TiNbN2 (space group C2/m, No. 12), -2% (001) biaxial strain / PBE / calculated energy gap 0.00 eV
VMoGe4 (space group P21/m, No. 11), -3% [100] uniaxial strain / PBE / volume per atom 15.8 Å³/atom
NiPd (space group P63/mmc, No. 194) / PBE / volume per atom 13.4 Å³/atom
ordered Ta0.5Nb0.5N (space group Imm2, No. 44) / PET-OMAD-S (machine-learned potential) / Hill shear modulus 196.2 GPa / Young's modulus (Voigt–Reuss–Hill average) 485.4 GPa / polycrystalline Poisson's ratio ν (Hill average) 0.237 / polycrystalline longitudinal sound velocity 6.958 km s⁻¹ / transverse acoustic velocity v_T in polycrystalline form 4.084 km s⁻¹ / Debye temperature Θ_D from the average sound velocity 612.5 K